DFT results

We ran SevenNet-l3i5 (machine-learned potential) on manganese orthosilicate (Mn2SiO4) (space group Fd-3m) (remark: not the ground state) and found that its v_L (polycrystal) is 7.265 km s⁻¹, its S-wave velocity of the polycrystalline material is 3.172 km s⁻¹ and its Debye characteristic temperature from elastic data is 478.8 K. Experimentally, Mn2SiO4 (olivine, Pnma) has a longitudinal speed of sound of 6.988 km/s (single crystal, 298 K, Hill average of single-crystal constants, resonance), a transverse speed of sound of 3.636 km/s (single crystal, 298 K, Hill average of single-crystal constants, resonance) and a Debye temperature of 535.2 K (single crystal, 298 K, from elastic constants, Hill average of single-crystal constants, resonance).
We ran DFT (PBEsol) on NbNaS2 (space group P6_3/mmc) (biaxially strained by +3% in the (10-10) plane, cell otherwise fixed) (remark: doubtful) and found that its conduction-band effective mass is 0.55 m_e.